Computed values

Crystal & Symmetry & System & Method & Remark & Result \\
\hline
monoclinic calcium pyrotantalate & C2/m & tantalum-on-calcium antisite defect (TaCa) & DD-RSH-CAM & further charges may be stable & transition level above valence band (+3/+2) 4.92 eV; transition level below conduction band (+3/+2) 3.46 eV; transition level above valence band (+2/0) 6.59 eV; transition level below conduction band (+2/0) 1.79 eV; transition level above valence band (0/-1) 6.90 eV; transition level below conduction band (0/-1) 1.47 eV \\
Sc3GeS2 & Immm & (103) surface, ending in Sc3GeS2 over Sc3GeS2 & r²SCAN & - & outer atoms move out from slab middle (Sc) -0.15 Å; outer atoms move out from slab middle (S) 0.02 Å; outer atoms move out from slab middle (Ge) 0.23 Å \\
silicon carbide & - & interstitial chlorine diffusion, 4H, singly positive & CCSD(T) embedded in RPA+ & this method missed its lab check & migration barrier (within the (0 0 1) plane) 2.07 eV \\
monoclinic Na$_3$DyCl$_6$ & P2$_1$/c & vacant chlorine site (VCl), 4e (0.25, 0.69, 0.42) & DD-RSH-CAM & 4f levels left out & transition level above valence band (+1/0) 6.76 eV; transition level below conduction band (+1/0) 2.12 eV; transition level above valence band (0/-1) 7.14 eV; transition level below conduction band (0/-1) 1.74 eV \\
LiPN2 & I-42d & (001) surface, ending in half a plane of N over LiP & r²SCAN & - & calculated gap at face 3.71 eV \\
triclinic C$_{24}$H$_{32}$CuN$_4$O$_6$ & P$\bar{1}$ & (011) surface, outermost layer H (out of 3 H), subsurface 2 H (out of 3 H) and 2 H, from the bulk band edges & r²SCAN+rVV10 & - & electron affinity 3.2 eV \\
Mg3PdGa3 & C2/m & (100) surface, ending in half a plane of Mg over Pd & r²SCAN & - & work function 3.9 eV \\
AsSF & P21/m & Cl on S's site & r²SCAN+rVV10 with HSE06 band edges & - & zero phonon line (hole capture at charge -1) 2.15 eV; relaxation energy (hole capture at charge -1) 0.75 eV; mean phonon energy (hole capture at charge -1) 23 meV; lower bound on the Huang Rhys factor (hole capture at charge -1) 32.2; classical barrier to nonradiative capture (hole capture at charge -1) 0.65 eV; emission peak if radiative (hole capture at charge -1) 1.40 eV \\
ZnIn2TeSe3 & P1 & Zn vacancy & r²SCAN+rVV10 with HSE06 band edges & - & unpaired electrons (charge 0) 0.00; unpaired electrons (charge -1) 1; unpaired electrons (charge -2) 0.00 \\
hexagonal V$_3$GaC$_2$ & P6$_3$/mmc & - & r²SCAN & - & volume 11 Å³ per atom \\
orthorhombic CrWO$_4$ & Cmmm & (111) surface, outermost layer 2 O, subsurface CrW, from the bulk band edges & r²SCAN+U & - & electron affinity 4.7 eV \\
KNaSmTaO5 & P4/nmm & Ni on Ta's site & HSE06 & 4f levels left out & transition level above valence band (0/-1) 0.99 eV; transition level below conduction band (0/-1) 4.09 eV; transition level above valence band (-1/-2) 2.32 eV; transition level below conduction band (-1/-2) 2.76 eV; transition level above valence band (-2/-3) 3.45 eV; transition level below conduction band (-2/-3) 1.62 eV \\
monoclinic MnGa$_2$F$_6$ & C2/c & (110) surface, outermost layer MnF, subsurface 2 F, from the bulk band edges & HSE06 & - & ionization potential 7.0 eV \\
Ba2SeS & R-3m & La on Ba's site & r²SCAN+rVV10 with HSE06 band edges & further charges may be stable & transition level above valence band (+1/0) 2.87 eV; transition level below conduction band (+1/0) 0.04 eV \\
ZrTi2Al4 & I4/mmm & (101) surface, ending in 2 Al over Ti & r²SCAN & - & work function 4.4 eV \\
Ruddlesden-Popper Sr2SnO4 & I4/mmm & Li on Sr's site & HSE06 & further charges may be stable & transition level above valence band (+1/-1) 0.92 eV; transition level below conduction band (+1/-1) 3.59 eV \\
tetragonal AgCuAl$_2$S$_4$ & I$\bar{4}$2m & nitrogen substituting for sulfur (NS) & r²SCAN with HSE06 band edges & further charges may be stable & unpaired electrons (charge 0) 1; unpaired electrons (charge -1) 0.00 \\
tetragonal HZO & P$\bar{4}$m2 & aluminum substituting for hafnium (AlHf) & HSE06 & - & transition level above valence band (+1/-1) 1.42 eV; transition level below conduction band (+1/-1) 4.54 eV \\
In$_x$Al$_{1-x}$P (x = 0.246) & F$\bar{4}$3m & random alloy & r²SCAN+rVV10 & - & energy of formation -0.6 eV per atom \\
monoclinic Sr$_2$Bi$_2$O$_2$Se$_3$ & C2/m & (20$\bar{1}$) surface, outermost layer Se, subsurface Bi & r²SCAN & - & outer atoms move out from slab middle (Se) -0.13 Å \\
monoclinic silicon disulfide & P2$_1$/c & arsenic substituting for silicon (AsSi) & r²SCAN+rVV10 with HSE06 band edges & - & transition level above valence band (+1/0) 1.68 eV; transition level below conduction band (+1/0) 2.40 eV; transition level above valence band (0/-1) 2.13 eV; transition level below conduction band (0/-1) 1.96 eV \\
monoclinic Sr$_5$Ga$_6$O$_{14}$ & P2$_1$/c & - & r²SCAN & - & volume 15 Å³ per atom \\
silver hollandite (AgMn$_4$O$_8$) & - & (100) surface, outermost layer O, subsurface MnO & r²SCAN & - & work function 7.0 eV \\
monoclinic praseodymium scandium borate & C2/c & (11$\bar{1}$) surface, outermost layer O, subsurface 2 O, from the bulk band edges & HSE06 & 4f levels left out & electron affinity 1.4 eV \\
monoclinic magnesium germanium nitride & Cm & lithium substituting for magnesium (LiMg), crystallographic site 2a located at 0.25, 0, 0.75 & DD-RSH-CAM & further charges may be stable & transition level above valence band (0/-1) 1.27 eV; transition level below conduction band (0/-1) 2.13 eV \\
Mg2Te3O8 & C2/c & (201) surface, ending in Te (out of MgTe) over O, O, O, O, Mg (out of MgTe), Te, MgTe, O, O, O, O, O, O, O, O, MgTe and Te & r²SCAN & - & surface energy 0.5 J/m² \\
monoclinic Ba$_2$Sn$_3$O$_8$ & C2/m & tin-on-barium antisite defect (SnBa) & r²SCAN with HSE06 band edges & further charges may be stable & zero phonon line (electron capture at charge +2) 2.14 eV; relaxation energy (electron capture at charge +2) 1.42 eV; mean phonon energy (electron capture at charge +2) 29 meV; lower bound on the Huang Rhys factor (electron capture at charge +2) 49.9; classical barrier to nonradiative capture (electron capture at charge +2) 0.09 eV; emission peak if radiative (electron capture at charge +2) 0.71 eV \\
orthorhombic C$_{13}$H$_{11}$ClCuN$_3$ & Cmc2$_1$ & oxygen substituting for chlorine (OCl) & r²SCAN+rVV10 with HSE06 band edges & further charges may be stable & transition level above valence band (0/-1) 2.03 eV; transition level below conduction band (0/-1) 0.45 eV \\
tetragonal Ru$_2$Al$_3$ & I4/mmm & (103) surface, outermost layer Al, subsurface Ru & r²SCAN & - & tensile surface stress averaged over directions 3.1 N/m \\
orthorhombic Mn$_2$CoGe & Imm2 & (010) surface, outermost layer Mn$_2$CoGe, subsurface Mn$_2$CoGe & r²SCAN & - & outer atoms move out from slab middle (Ge) 0.00 Å; outer atoms move out from slab middle (Co) -0.20 Å \\
Al11O15N & P1 & Al on N's site & r²SCAN with HSE06 band edges & - & unpaired electrons (charge +4) 0.00; unpaired electrons (charge +3) 1; unpaired electrons (charge +1) 1; unpaired electrons (charge 0) 0.00; unpaired electrons (charge -1) 1 \\
orthorhombic Mg$_2$VN$_3$ & Cmc2$_1$ & nitrogen self-interstitial (N$_{\mathrm{i}}$), growth conditions giving the lowest defect formation energy & r²SCAN with HSE06 band edges & - & formation energy with Fermi level in mid gap 3.38 eV \\